formula; space group; theory; result
PdAu3Zn; P-1; r2SCAN; "palladium 4d density of states at the Fermi energy per eV per palladium atom 0.28; gold 5d density of states at the Fermi energy per eV per gold atom 0.087; zinc 3d density of states at the Fermi energy per eV per zinc atom 0.006"
hexagonal AlGaSc; P63/mmc; r2SCAN; "scandium 3d density of states at the Fermi energy per eV per scandium atom 0.66; gallium 4s density of states at the Fermi energy per eV per gallium atom 0.021; gallium 4p density of states at the Fermi energy per eV per gallium atom 0.14; aluminum 3p density of states at the Fermi energy per eV per aluminum atom 0.20"
tetragonal AuPd5Si; P4/mmm; r2SCAN; "palladium 4d density of states at the Fermi energy per eV per palladium atom 0.25; gold 5d density of states at the Fermi energy per eV per gold atom 0.19; silicon 3p density of states at the Fermi energy per eV per silicon atom 0.27"
Mg3Ni20B6; Fm-3m; r2SCAN; "nickel 3d density of states at the Fermi energy per eV per nickel atom 0.54; boron 2p density of states at the Fermi energy per eV per boron atom 0.14"
rhombohedral Ga2PdRhSc4; R-3m; r2SCAN; "scandium 3d density of states at the Fermi energy per eV per scandium atom 0.53; rhodium 4d density of states at the Fermi energy per eV per rhodium atom 0.57; palladium 4d density of states at the Fermi energy per eV per palladium atom 0.28; gallium 4s density of states at the Fermi energy per eV per gallium atom 0.034; gallium 4p density of states at the Fermi energy per eV per gallium atom 0.44"
SrAg2In; Pnma; r2SCAN; "strontium 4d density of states at the Fermi energy per eV per strontium atom 0.37; silver 4d density of states at the Fermi energy per eV per silver atom 0.040; indium 5s density of states at the Fermi energy per eV per indium atom 0.024; indium 5p density of states at the Fermi energy per eV per indium atom 0.61"
orthorhombic Al5CaPt2; Immm; r2SCAN; "calcium 3d density of states at the Fermi energy per eV per calcium atom 0.21; platinum 5d density of states at the Fermi energy per eV per platinum atom 0.15; aluminum 3p density of states at the Fermi energy per eV per aluminum atom 0.25"
tetragonal CuRh2Ta; P4/mmm; r2SCAN; "tantalum 5d density of states at the Fermi energy per eV per tantalum atom 0.22; rhodium 4d density of states at the Fermi energy per eV per rhodium atom 0.10; copper 3d density of states at the Fermi energy per eV per copper atom 0.045"
hexagonal GdRh3; P63/mmc; r2SCAN; "gadolinium 5d density of states at the Fermi energy per eV per gadolinium atom 0.30; gadolinium 4f density of states at the Fermi energy per eV per gadolinium atom 0.022; rhodium 4d density of states at the Fermi energy per eV per rhodium atom 0.89"
Cu2MnCr3S8; Pmna; r2SCAN; "copper 3d density of states at the Fermi energy per eV per copper atom 0.42; manganese 3d density of states at the Fermi energy per eV per manganese atom 0.069; chromium 3d density of states at the Fermi energy per eV per chromium atom 0.29; sulfur 3p density of states at the Fermi energy per eV per sulfur atom 0.34"
tetragonal As4Co3La2Ru; P-4m2; r2SCAN; "lanthanum 5d density of states at the Fermi energy per eV per lanthanum atom 0.52; lanthanum 4f density of states at the Fermi energy per eV per lanthanum atom 0.090; cobalt 3d density of states at the Fermi energy per eV per cobalt atom 0.64; ruthenium 4d density of states at the Fermi energy per eV per ruthenium atom 0.82; arsenic 4s density of states at the Fermi energy per eV per arsenic atom 0.021; arsenic 4p density of states at the Fermi energy per eV per arsenic atom 0.22"
La2CoPtN; P4/mmm; r2SCAN; "lanthanum 5d density of states at the Fermi energy per eV per lanthanum atom 0.31; lanthanum 4f density of states at the Fermi energy per eV per lanthanum atom 0.047; cobalt 3d density of states at the Fermi energy per eV per cobalt atom 0.45; platinum 5d density of states at the Fermi energy per eV per platinum atom 0.11; nitrogen 2p density of states at the Fermi energy per eV per nitrogen atom 0.043"
tetragonal In6Pt4Sr; I-42m; r2SCAN; "strontium 4d density of states at the Fermi energy per eV per strontium atom 0.43; platinum 5d density of states at the Fermi energy per eV per platinum atom 0.20; indium 5s density of states at the Fermi energy per eV per indium atom 0.051; indium 5p density of states at the Fermi energy per eV per indium atom 0.50"
tetragonal CuNi2Rh; I4/mmm; r2SCAN; "nickel 3d density of states at the Fermi energy per eV per nickel atom 0.98; rhodium 4d density of states at the Fermi energy per eV per rhodium atom 1.20; copper 3d density of states at the Fermi energy per eV per copper atom 0.33"
cubic Al18Mg3Ta2; Fd-3m; r2SCAN; "tantalum 5d density of states at the Fermi energy per eV per tantalum atom 0.52; aluminum 3p density of states at the Fermi energy per eV per aluminum atom 0.23"
TlPu3Br8; R-3m; r2SCAN+U; "thallium 6s density of states at the Fermi energy per eV per thallium atom 0.00; thallium 6p density of states at the Fermi energy per eV per thallium atom 0.003; plutonium 6d density of states at the Fermi energy per eV per plutonium atom 0.082; plutonium 5f density of states at the Fermi energy per eV per plutonium atom 2.22; bromine 4p density of states at the Fermi energy per eV per bromine atom 0.023"
monoclinic Ga6Mg2Pd; C2/m; r2SCAN; "palladium 4d density of states at the Fermi energy per eV per palladium atom 0.18; gallium 4s density of states at the Fermi energy per eV per gallium atom 0.094; gallium 4p density of states at the Fermi energy per eV per gallium atom 0.26"
orthorhombic Ce2MnN3; Immm; r2SCAN; "cerium 5d density of states at the Fermi energy per eV per cerium atom 0.15; cerium 4f density of states at the Fermi energy per eV per cerium atom 1.74; manganese 3d density of states at the Fermi energy per eV per manganese atom 0.27; nitrogen 2p density of states at the Fermi energy per eV per nitrogen atom 0.023"
tetragonal SnTeU; P4/nmm; r2SCAN+rVV10; "uranium 6d density of states at the Fermi energy per eV per uranium atom 0.17; uranium 5f density of states at the Fermi energy per eV per uranium atom 2.19; tin 5s density of states at the Fermi energy per eV per tin atom 0.020; tin 5p density of states at the Fermi energy per eV per tin atom 0.26; tellurium 5s density of states at the Fermi energy per eV per tellurium atom 0.004; tellurium 5p density of states at the Fermi energy per eV per tellurium atom 0.16"
orthorhombic Zn3Zr2; Fdd2; r2SCAN; "zirconium 4d density of states at the Fermi energy per eV per zirconium atom 1.18; zinc 3d density of states at the Fermi energy per eV per zinc atom 0.019"
hexagonal CrNi5; P-62m; r2SCAN; "chromium 3d density of states at the Fermi energy per eV per chromium atom 0.61; nickel 3d density of states at the Fermi energy per eV per nickel atom 0.85"
rhombohedral BaCa2Mg2Sn2; R-3m; r2SCAN; "barium 5d density of states at the Fermi energy per eV per barium atom 0.53; calcium 3d density of states at the Fermi energy per eV per calcium atom 0.15; tin 5s density of states at the Fermi energy per eV per tin atom 0.012; tin 5p density of states at the Fermi energy per eV per tin atom 0.11"
trigonal CN2Ta6; P-31m; r2SCAN; "tantalum 5d density of states at the Fermi energy per eV per tantalum atom 0.40; carbon 2p density of states at the Fermi energy per eV per carbon atom 0.059; nitrogen 2p density of states at the Fermi energy per eV per nitrogen atom 0.037"
trigonal CaY; P3m1; r2SCAN; "calcium 3d density of states at the Fermi energy per eV per calcium atom 0.34; yttrium 4d density of states at the Fermi energy per eV per yttrium atom 0.65"